{"compound": "NaCd", "space_group": "Pmmn", "method": "GGA-PBEsol", "V/N [Å³/atom]": 24.1}
{"compound": "TiTaRuCo₅", "space_group": "Pmm2", "system": "+1% biaxial strain in the (100) plane", "method": "MACE-MPA-0 (machine-learned potential)", "V/N [Å³/atom]": 12.5}
{"compound": "SrMnCoAs₂", "space_group": "I4̄m2", "system": "+1.6% biaxial strain in the (001) plane", "method": "MACE-MPA-0 (machine-learned potential)", "V/N [Å³/atom]": 19.1}
{"compound": "HfNbN₂", "space_group": "C2", "method": "r²SCAN", "V/N [Å³/atom]": 11.2}
{"compound": "CdHgSTe", "space_group": "P3m1", "system": "+1.6% biaxial strain in the (0001) plane", "method": "revPBE", "V/N [Å³/atom]": 33.3}
{"compound": "HfTiGeSi3", "space_group": "C2", "system": "-0.5% uniaxial strain along [100]", "method": "PET-OMAD-S (machine-learned potential)", "V/N [Å³/atom]": 15.2}
{"compound": "Al₃N₂Sb", "space_group": "P3m1", "method": "GGA-PBEsol", "V/N [Å³/atom]": 14.8}
{"compound": "palladium pernitride", "space_group": "I4₁/amd", "method": "SevenNet-l3i5 (machine-learned potential)", "V/N [Å³/atom]": 13.3}